First-principles data

ScAs<sub>3</sub>O<sub>9</sub> [Cc, no. 9] | r²SCAN | elastic constant (C11) 86.8 GPa | elastic constant (C12) 32.5 GPa | elastic constant (C13) 15.1 GPa | elastic constant (C22) 80.8 GPa | elastic constant (C23) 25.5 GPa | elastic constant (C33) 55.4 GPa
AgGa<sub>2</sub>AsSe<sub>2</sub> [I-4m2, no. 119] | r2SCAN+rVV10 and r2SCAN | elastic constant (C11) 110 GPa | elastic constant (C12) 29.1 GPa | elastic constant (C13) 52.6 GPa | elastic constant (C33) 95.8 GPa | elastic constant (C44) 22.6 GPa | elastic constant (C66) 15.2 GPa
AsOF [P21] | r2SCAN+rVV10 and r2SCAN | elastic constant (C11) 28.1 GPa | elastic constant (C12) -3.7 GPa | elastic constant (C13) 5.6 GPa | elastic constant (C22) 42.1 GPa | elastic constant (C23) 20.4 GPa | elastic constant (C33) 26.1 GPa
gallium aluminum nitride Ga<sub>2</sub>AlN<sub>3</sub> [Imm2, no. 44] | r²SCAN | elastic constant (C44) 171 GPa | elastic constant (C55) 171 GPa | elastic constant (C66) 68.9 GPa
KNO3 [R3m] | r²SCAN | elastic constant (C11) 49.0 GPa | elastic constant (C12) 16.7 GPa | elastic constant (C13) 12.3 GPa | elastic constant (C33) 14.9 GPa | elastic constant (C44) 7.0 GPa | elastic constant (C14) -5.6 GPa
argyrodite Li<sub>6</sub>O(PO<sub>4</sub>)Br | r²SCAN | elastic constant (C11) 110 GPa | elastic constant (C12) 41.6 GPa | elastic constant (C44) 38.9 GPa
manganese iron telluride MnFe<sub>3</sub>Te<sub>4</sub> [Cm, no. 8] | r2SCAN+U and HSE06 | elastic constant (C44) 15.3 GPa | elastic constant (C55) 16.1 GPa | elastic constant (C66) 8.0 GPa | elastic constant (C15) -1.1 GPa | elastic constant (C25) 0.2 GPa | elastic constant (C35) -0.4 GPa
Zn<sub>2</sub>Sn<sub>2</sub>Sb<sub>3</sub>P [C2, no. 5] | r2SCAN+rVV10 and r2SCAN | elastic constant (C44) 39.6 GPa | elastic constant (C55) 27.4 GPa | elastic constant (C66) 39.2 GPa | elastic constant (C15) -8.8 GPa | elastic constant (C25) 0.1 GPa | elastic constant (C35) 9.2 GPa
SrCaMgSbAs [Cmc21] | r2SCAN+rVV10 and r2SCAN | elastic constant (C44) 26.9 GPa | elastic constant (C55) 31.0 GPa | elastic constant (C66) 37.2 GPa
manganese(II) titanate [R3c, no. 161] | r2SCAN+U and HSE06 | elastic constant (C11) 320 GPa | elastic constant (C12) 147 GPa | elastic constant (C13) 106 GPa | elastic constant (C33) 231 GPa | elastic constant (C44) 66.3 GPa | elastic constant (C14) 16.3 GPa
Sr<sub>3</sub>O<sub>2</sub>(AsO<sub>4</sub>) [Cmc2<sub>1</sub>, no. 36] | r2SCAN and HSE06 | elastic constant (C11) 107 GPa | elastic constant (C12) 33.5 GPa | elastic constant (C13) 51.5 GPa | elastic constant (C22) 82.9 GPa | elastic constant (C23) 50.4 GPa | elastic constant (C33) 107 GPa
MgSiAsP [I2<sub>1</sub>2<sub>1</sub>2<sub>1</sub>, no. 24] | r²SCAN | elastic constant (C44) 51.4 GPa | elastic constant (C55) 52.0 GPa | elastic constant (C66) 40.0 GPa